Calculated properties

formula & symmetry & functional & plasma frequency [eV] & rms Fermi velocity [×10⁵ m/s] & resistivity times mean free path [×10⁻¹⁶ Ω m²] & lowest plasma frequency [eV] & highest plasma frequency [eV] & resistivity times mean free path along best axis [×10⁻¹⁶ Ω m²] \\
\hline
rhombohedral Sr3Pt8Au & R3m & r2SCAN & 4.06 & 4.26 & 14.8 & 3.95 & 4.11 & 14.4 \\